Calculated properties

[EAM (force field)] Co₂Cu₅Ni₆Pt in Cm, #8 (remark: doubtful: the cell and its end members may not have kept one structure): energy of mixing from Cu5Co3Ni6 and Cu5Pt3Ni6 in the Cm structure = -5.527 meV/atom
[PET-OMat-S (machine-learned potential)] CoCu₅Ni₆Pt₂ in Cm, #8 (remark: doubtful: the cell and its end members may not have kept one structure): energy of mixing from Cu5Co3Ni6 and Cu5Pt3Ni6 in the Cm structure = 8.056 meV/atom